Simulation summary

[PBEsol on HSE06 geometries] cubic Y2O3, Bi_Y defect, charge -1, spin 1/2, on the Y site with 6 O at a mean 2.28 Å, about C3 symmetry, nucleus: Bi with 6 O at 2.37 to 2.61 Å, part of the defect and with the most spin (remark: this charge is never the stable one; the isotropic part lacks core polarization): A_iso(²⁰⁹Bi) = -919 MHz, anisotropic ²⁰⁹Bi hyperfine constant b (A∥ = a + 2b) = 536 MHz